DFT results

Calculations on Ir hopping between interstitial positions in MoSi$_{2}$ in I4/mmm with optB86b-vdW on r2SCAN geometries (remark: not checked against measurements) yield a migration barrier within the (001) plane of 3.13 eV and an upper bound on the 3D migration barrier of 3.59 eV.
Calculations on Fe hopping between interstitial positions in Ta$_{4}$N$_{5}$ in I4/m with RPBE on r2SCAN geometries (remark: not checked against measurements; a lower path may be missing) yield a migration barrier in all three dimensions of 4.25 eV and a transition-state solution energy of Fe, highest saddle, vs. elemental bulk Fe of 6.46 eV.
With RPBE on r2SCAN geometries, we obtain for Ta hopping between interstitial positions in Ti$_{2}$CN in I4$_{1}$/amd (an ordered alloy) (remark: not checked against measurements) a migration energy along [100] of 1.94 eV, an upper bound on the 3D migration barrier of 2.71 eV and a transition-state solution energy of Ta, highest saddle, vs. elemental bulk Ta of 10.44 eV.
Calculations on Zn hopping between interstitial positions in ZrC in Fm$\bar{3}$m with DFT-r2SCAN (remark: not checked against measurements) yield a migration barrier in all three dimensions of 1.53 eV and a transition-state solution energy of Zn, highest saddle, vs. elemental bulk Zn of 7.05 eV.